formula, symmetry, case, method, density of states within about 0.2 eV of the Fermi level [states/eV per atom]
YPd2Ga, Pnma, "(001) face, d_slab = 8.3 Å", HSE06, 0.414